First-principles data

formula	symmetry	case	theory	computed energy band gap [eV]
BaAlSiH	No. 156	under biaxial strain of -2.4% in the (0001) plane	HSE06	1.28